crystal; case; theory; remark; thermochemical threshold energy at 0 K [eV]
the gas-phase dissociative electron attachment e⁻ + Hacac → CH3CCHC(O)CH3 + OH⁻; parent molecule: acetylacetone (enol); CCSD(T)//ωB97X-D3(BJ); not checked against measurements; 3.30